Simulation summary

Crystal, Symmetry, System, Theory, Substitutional energy [eV]
NbCoB2, Pnma, "Zn substituting for Co, 1 in 8", DFT-PBEsol, 1.52